DFT results

Q: What does r2SCAN on r2SCAN+rVV10 geometries give for a C atom (bonded to 3 H and N; one of 2 alike) of intact adsorbed SiMe3(NMe2) on bare CoSi₂(111) slab whose topmost trilayer is Si–Co–Si (at a coverage of 0.91/nm²)?
A: The Bader charge on C in the ground state is 0.23 e, the Bader charge on C in the core-hole state, including the charge of the hole is -0.84 e and the Bader electrons gained by the adsorbate upon core-hole creation (overestimates the charge transfer) is 0.33.

Q: What does r2SCAN on r2SCAN+rVV10 geometries give for a C atom (in C3H9Si; bonded to 3 H and Si; one of 3 alike) of reacted SiMe3(NHSiMe3) (split into C3H9Si (on O) and C3H10NSi (on Zr)) on bare monoclinic ZrO2(-111) (coverage 0.75 per nm²) (remark: other products may be lower)?
A: The Bader charge on C in the ground state is -0.73 e, the Bader charge on C in the core-hole state, including the charge of the hole is -1.40 e, the Bader electrons gained by the adsorbate upon core-hole creation (overestimates the charge transfer) is 0.11 and the max–min spread in initial-state C 1s chemical shifts among like atoms is 0.17 eV.

Task: estimate the r2SCAN on r2SCAN+rVV10 geometries result for a C atom (bonded to H and 2 C; the highest in binding energy of 3 such; one of 2 alike) of gaseous ethylbenzene (PhEt) (isolated molecule).
Answer: Bader charge on C in the ground state -0.04 e and Bader charge on C in the core-hole state, including the charge of the hole -1.22 e

Q: What does r2SCAN on r2SCAN+rVV10 geometries give for a C atom (bonded to H and 2 C, and to N of the surface; C-C 1.46 to 1.57 Å, C-surface N 1.54 Å) of intact adsorbed aniline on clean (0001) surface of β-Si₃N₄ (at a coverage of 0.67/nm²) (remark: the surface is metastable, as it has a lower form)?
A: The Bader charge on C in the ground state is 0.33 e, the Bader charge on C in the core-hole state, including the charge of the hole is -0.74 e and the Bader electrons gained by the adsorbate upon core-hole creation (overestimates the charge transfer) is 0.68.

Q: What does r2SCAN on r2SCAN+rVV10 geometries give for a C atom (in C12H31MoN4; bonded to N and 3 C; C-N 1.48 Å, C-C 1.52 to 1.53 Å) of the adsorbed product of the step O-H* + Mo(NtBu)2(NMe2)2 → O-Mo(NtBu)(NHtBu)(NMe2)2* on low-cristobalite SiO₂ (101) facet terminated by single silanols at 4.9/nm² (at a coverage of 0.61/nm²) (remark: the product may have lower forms)?
A: The Bader charge on C in the ground state is 0.39 e, the Bader charge on C in the core-hole state, including the charge of the hole is -0.71 e and the Bader electrons gained by the adsorbate upon core-hole creation (overestimates the charge transfer) is 0.08.

Q: What does r2SCAN on r2SCAN+rVV10 geometries give for a C atom (in C9H9O3Ru; bonded to 3 C and Ru) of the adsorbed product of the step Ru(dmbd)(CO)3 → C9H9O3Ru* + H* (Ru(dmbd)(CO)3 dissociates at a C-H bond of one of the diene's methyls; dmbd = 2,3-dimethylbutadiene) on pristine Ru(0001) (at a coverage of 0.99/nm²) (remark: the product may have lower forms)?
A: The Bader charge on C in the ground state is -0.17 e, the Bader charge on C in the core-hole state, including the charge of the hole is -1.17 e and the Bader electrons gained by the adsorbate upon core-hole creation (overestimates the charge transfer) is 0.79.

Task: estimate the r2SCAN on r2SCAN+rVV10 geometries result for a C atom (bonded to H, O and 2 C) of intact adsorbed iPrOH on OH-terminated m-HfO₂(1̄11) (terminal OH: 2.3 nm⁻², bridging OH: 2.3 nm⁻²) (at a coverage of 0.76/nm²).
Answer: Bader charge on C in the ground state 0.51 e, Bader charge on C in the core-hole state, including the charge of the hole -0.60 e and Bader electrons gained by the adsorbate upon core-hole creation (overestimates the charge transfer) 0.13

Task: estimate the r2SCAN on r2SCAN+rVV10 geometries result for a C atom (in C5H13AlO; bonded to 3 H and C; one of 2 alike) of reacted AlMe2(OiPr) (turned into C5H13AlFO (with F from the slab, on Si)) on Si(100)-(2×1), with one F on each dimer atom (coverage 0.85 per nm²) (remark: other products may be lower).
Answer: Bader charge on C in the ground state 0.02 e, Bader charge on C in the core-hole state, including the charge of the hole -1.13 e and Bader electrons gained by the adsorbate upon core-hole creation (overestimates the charge transfer) 0.11

Task: estimate the r2SCAN on r2SCAN+rVV10 geometries result for a C atom (bonded to 3 H and N; one of 2 alike) of intact adsorbed HNMe2 on bare, unpassivated (100) MgO (at a coverage of 0.71/nm²).
Answer: Bader charge on C in the ground state 0.38 e, Bader charge on C in the core-hole state, including the charge of the hole -0.78 e and Bader electrons gained by the adsorbate upon core-hole creation (overestimates the charge transfer) 0.10

Q: What does r2SCAN on r2SCAN+rVV10 geometries give for a C atom (bonded to 2 C and N) of intact adsorbed aniline on clean surface of InGaZnO₄ in the amorphous phase (at a coverage of 0.86/nm²) (remark: one small patch, and a learned potential made the glass)?
A: The Bader charge on C in the ground state is 0.14 e, the Bader charge on C in the core-hole state, including the charge of the hole is -0.88 e and the Bader electrons gained by the adsorbate upon core-hole creation (overestimates the charge transfer) is 0.15.

Q: What does r2SCAN give for C on O's site next to C on O's site in α-Al2O3 (space group R-3c) (charge -2, atom: C with 4 Al at 1.89 to 2.05 Å and 1 C at 1.90 Å, part of the defect)?
A: The ground-state Bader charge of C is -2.17 e.

Q: What does r2SCAN give for migration of the carbon interstitial in rhodium aluminide (space group Pm3̄m, no. 221) (C surrounded by 4 Al and 2 Rh at the rate-determining saddle point for three-dimensional diffusion)?
A: The Bader charge on C is -1.80 e and the Bader atomic volume of carbon is 11.5 Å^3.

Q: What does r2SCAN give for the nitrogen–vacancy complex (N_C–v_C) in 4H-silicon carbide (space group P6₃mc, no. 186) (4H polytype, charge -1, on the C site with 4 Si at 1.89 Å and the C site with 4 Si at 1.88 to 1.90 Å, atom: C with 4 Si at 1.84 to 1.89 Å, 3.2 Å from the defect)?
A: The ground-state Bader charge of C is -2.76 e and the change in C Bader charge relative to the perfect crystal is -0.03 e.

Task: estimate the r2SCAN on r2SCAN+rVV10 geometries result for a C atom (bonded to 3 H and C; one of 2 alike) of intact adsorbed iPrOH on bare, unpassivated (110) RuAl (at a coverage of 1.00/nm²).
Answer: Bader charge on C in the ground state 0.04 e, Bader charge on C in the core-hole state, including the charge of the hole -1.11 e, Bader electrons gained by the adsorbate upon core-hole creation (overestimates the charge transfer) 0.34 and max–min spread in initial-state C 1s chemical shifts among like atoms 0.09 eV

Q: What does r2SCAN on r2SCAN+rVV10 geometries give for a C atom (bonded to H and 2 C, and to Mo of the surface; C-C 1.43 to 1.45 Å, C-surface Mo 2.53 Å; one of 3 alike) of intact adsorbed benzaldehyde on bare Mo(110) (coverage 0.89 per nm²)?
A: The Bader charge on C in the ground state is -0.22 e, the Bader charge on C in the core-hole state, including the charge of the hole is -1.24 e, the Bader electrons gained by the adsorbate upon core-hole creation (overestimates the charge transfer) is 0.83 and the max–min spread in initial-state C 1s chemical shifts among like atoms is 0.09 eV.

Task: estimate the r2SCAN result for substitutional C on the As sublattice at an anti-phase boundary on (110) in indium arsenide (space group F4̄3m, no. 216) (after a lateral shift from the ideal structure, charge state -1).
Answer: Bader charge of C at the site nearest the fault plane -1.22 e, distance between carbon and its closest atom, for C on the site nearest the fault plane 2.017 Å, net atomic charge of C from Bader analysis, far from the fault -1.36 e and dNN(C) far from the fault 2.231 Å